At the HSE06 hybrid DFT level, SrTeI<sub>6</sub> (R-3, #148) shows a computed direct band gap of 2.39 eV and a bandgap calculated with spin–orbit coupling (SOC) of 2.01 eV.
At the r2SCAN meta-GGA level, NaWO<sub>3</sub> (P-1, #2) shows a computed energy band gap of 0.00 eV.
According to r2SCAN meta-GGA, the B2 Ge1 Ta4 W1 (1 1 4) surface (I4/mcm) has a surface formation energy of 3.08 J/m^2.
According to r2SCAN meta-GGA, BaPdSnS<sub>4</sub> (I4/mcm, #140) (elements: metals) has a lowest energy change on exchanging the positions of two dissimilar atoms of 2.48 eV.
At the r2SCAN meta-GGA level, NaCoTiO<sub>4</sub> (P2<sub>1</sub>/m, #11) shows a magnetization M of 0.00 μB/atom.
At the r2SCAN meta-GGA level, AcNiO3 (Pm-3m) shows a crystallographic density D<sub>x</sub> of 9.40 g/cc, a formation energy with respect to competing phases of -132 meV atom⁻¹, an atomization energy per atom of 5.82 eV per atom and a N(E<sub>F</sub>) of 0.11 per eV per atom.
At the r2SCAN meta-GGA level, Ni<sub>10</sub>O<sub>9</sub> (R-3m, #166) shows a bulk modulus K of 205 GPa.
At the r2SCAN+rVV10 level, KNaMgSnSe<sub>4</sub> (P2/c, #13) shows a heat of formation of -1.11 eV per atom.
According to r2SCAN meta-GGA, Zr<sub>6</sub>CoAu<sub>2</sub> (P-62m, #189) has a heat of formation of -0.34 eV per atom.
According to r2SCAN meta-GGA, KPt<sub>3</sub>Ga<sub>2</sub> (P6/mmm, #191) has a computed energy band gap of 0.00 eV.
At the DFT (PBEsol) level, the (310) facet of HfZn (Pm-3m, #221) shows a surface formation energy of 2.16 J/m^2.
According to r2SCAN+rVV10, the (101) facet of Hf<sub>2</sub>ReN<sub>5</sub> (Pnnm, #58) (remark: a learned potential puts a cut that couldn't be used 0.25 J/m² lower) has a semilocal IP of 6.30 eV and an electron affinity (semilocal DFT) of 4.18 eV.
At the HSE06+TS (on r2SCAN+rVV10's structures) level, TlO(OH) (Cmc2<sub>1</sub>, #36) (scheme: MBD-FI, parts: layers) shows an exfoliation energy from HSE06 with the Tkatchenko–Scheffler correction of 59.8 meV/Å^2.
According to r2SCAN meta-GGA, the (211) surface of In3(PO4)2 (I-43d) (remark: may be polar) has a surface formation energy of 1.02 J/m^2.
According to HSE06 hybrid DFT, double perovskite Y<sub>2</sub>CoMnO<sub>6</sub> has a cell volume per atom of 10.7 Å³ per atom.
According to r2SCAN meta-GGA, RbGa<sub>4</sub>O(OH)<sub>3</sub>F<sub>8</sub> (P1, #1) (non-spin-polarized) has a computed direct band gap of 3.76 eV.